[DFT (PBE)] CuAu-type MgIn, under biaxial strain of -2% in the (110) plane (remark: without LO-TO splitting): highest optical phonon frequency at Γ = 196 cm-1